Computed values

La2Pt4Ga3Si in P-4m2 by DFT (r2SCAN) -> width of the hyperbolic frequency range 0.00 eV, interband ε2 averaged over 800–2500 nm 42
Hf8C2N3 in C2/m by DFT (r2SCAN) -> Re εr at 633 nm wavelength 1.5, absorptive part ε2 of the complex permittivity for 633 nm light 15